{"compound": "lithium zirconium nitride", "space_group": "#186", "method": "r²SCAN", "magnetic moment per atom [μB per atom]": 0.00}
{"compound": "TiLi2N2", "space_group": "#164", "method": "r²SCAN", "magnetic moment per atom [μB per atom]": 0.00}
{"compound": "Zn2LiPCl2", "space_group": "#119", "method": "HSE", "magnetic moment per atom [μB per atom]": 0.00}
{"compound": "Al2RhCo", "space_group": "#225", "method": "r2SCAN+rVV10", "magnetic moment per atom [μB per atom]": 0.00}